Simulation summary

1. monoclinic Cs2BaSn2S4 (cesium barium tin sulfide) in C2/m, (010) surface plane, t_film = 4.1 Å: PBEsol ionisation energy 4.04 eV
2. Rb2TeCl2Br4 in I4/m, (101) surface, 6.1 Å film: HSEsol+SOC ionisation energy 6.62 eV